Compound	Space group	Case	Method	Mean nearest-neighbour distance [Å]	Slab thickness between the outermost nuclei [Å]	Minimum nearest-neighbour distance [Å]
Ti6PtTe2	P-62m, no. 189	(10-10) slab, 18.7 Å film	r2SCAN	2.673	16.96	2.453
VB3	R-3m, no. 166	(11-20) slab, 4.4 Å film	r2SCAN	1.808	3.016	1.641